Computed values

[SevenNet-0 (machine-learned potential)] Al1 Ga1 Pd1 [F-43m]: softest optical mode frequency at q = 0 (negative if unstable) = 158.8 cm-1
[PBEsol] As1 Ga1 In1 P1 [P3m1]: volume per atom = 24.0 Å³ per atom
[PET-OMat-S (machine-learned potential)] PbGe7 [R3]: softest optical mode frequency at q = 0 (negative if unstable) = 40.89 cm-1
[LDA] Cs1 Rb1 Se1 [F-43m]: modulus of rigidity (Hill average) = 5.98 GPa, VRH-averaged elastic modulus E = 16.32 GPa, second-order elastic constant C11 = 31.57 GPa, second-order elastic constant C12 = 14.28 GPa, second-order elastic constant C44 = 4.66 GPa
[LDA] Al2 Cu1 V1 [P4/mmm], in the unit cell of VPtAl2: electronic density of states near the Fermi level (within about 0.2 eV) = 0.466 states/eV per atom, mean carrier speed at the Fermi energy = 3.573 10⁵ m/s
[MS2] Al2 Ga2 S1 Se2 Te1 [Pm] (remark: doubtful: it includes the strain energy of another functional's geometry): ΔE_mix vs. Pm Ga4TeSe2S and Pm Al4TeSe2S = -20.14 meV per atom
[HSE06] Ba3 O1 Si1 [Imma]: electron band mass = 0.19 mₑ
[PBEsol] C1 Sn1 Ti3 [Pm-3m]: ΔHf = -0.67 eV atom⁻¹
[r²SCAN] C1 Ge3 Si2 [P3m1], -1% equibiaxial strain in (10-10): softest optical mode frequency at q = 0 (negative if unstable) = 74.27 cm-1
[vdW-DF3-opt2] Al1 Cu2 Ta1 [Fm-3m]: bulk modulus B0 = 171 GPa
[r²SCAN0] Cs2Li2ThO4 [C2/m]: volume per atom = 17.3 Å³ per atom
[MACE-MPA-0 (machine-learned potential)] As1 S1 Sc2 [R-3m]: bulk modulus B0 = 85 GPa
[r²SCAN] Al1 Cu1 Ni2 [P4/mmm]: resistivity ρ at 300 K = 8.7 uOhm cm
[HSE06+D3(BJ)] Cl1 F1 Gd1 I1 [R3m]: net magnetic moment μ = 1.75 μ_B/atom
[r²SCAN] Ba1 O18 Sr5 Zr6 [P-6m2]: mh* (harmonic average over directions) = 1.820 mₑ, highest zone-center phonon frequency of the computed cell = 872.3 cm-1
[MACE-MPA-0 (machine-learned potential)] La1 O1 Ti1 [P4/nmm]: bulk modulus B0 = 104 GPa
[MS1] Ge2 Sn1 Te4 [C2/m]: electronic density of states near the Fermi level (within about 0.4 eV) = 0.389 states/eV per atom
[r²SCAN] Cd2 Mg1 S3 [P-3m1]: ε(0) = 23.2
[HSE06] Br1 Ca4 I1 S1 Te1 [P2/m]: bulk modulus B0 = 29 GPa
[PET-OMat-S (machine-learned potential)] Hf1 Mg1 N2 [I4_1/amd]: volume per atom = 11.3 Å³ per atom
[PBEsol] Ba1 Mg1 O1 Pb2 [P4/mmm]: volumetric mass density = 7.434 g/cc, mean NN distance = 2.758 angstrom, a-axis lattice constant = 5.093 angstrom, lattice parameter c = 5.099 angstrom, ⟨dNN⟩ (Pb site, 2-fold coordination) = 2.546 angstrom
[HSE06] Ag1 La1 Li2 P2 [P-3m1], -3% [0001] uniaxial strain: mean lateral strain ε_lat = 0.646 %
[r²SCAN] Ca2 Ni1 Pd1 Zn1 [Imm2], +1.5% equibiaxial strain in (001): a-axis lattice constant = 4.245 angstrom, lattice constant b = 8.872 angstrom, lattice parameter c = 5.422 angstrom, volumetric mass density = 5.052 g/cc, mean NN distance = 2.702 angstrom, d_min(Pd–first shell) = 2.610 angstrom
[optB88-vdW] TaZnBi [I4/mmm]: electronic density of states near the Fermi level (within about 0.2 eV) = 0.343 states/eV per atom